crystal, symmetry, system, method, result
Al4 Ta2 Zr1, #139, -, SevenNet-0 (machine-learned potential), lowest zone-center optical phonon frequency (negative if imaginary) 26.82 cm-1
Ga1 P1 Pt5, #123, "-4.5% [110] uniaxial strain, lateral dimensions fixed", SevenNet-l3i5 (machine-learned potential), lowest zone-center optical phonon frequency (negative if imaginary) 56.04 cm-1
Cd4 S3 Te1, #8, uniaxially strained by -1% along [100], hybrid DFT (HSE06), lowest zone-center optical phonon frequency (negative if imaginary) 34.27 cm-1
Ca1 O3, #41, ε_biax = +0.5% in the (001) plane, DFT-PBEsol, lowest zone-center optical phonon frequency (negative if imaginary) 87.61 cm-1; mean high-frequency relative permittivity 3.273; long-wavelength refractive index n∞ averaged over polarisation directions 1.809